First-principles data

Crystal; Symmetry; Functional; Formation energy [eV/atom]
La5YIn6; Immm; GGA-PBEsol; -0.5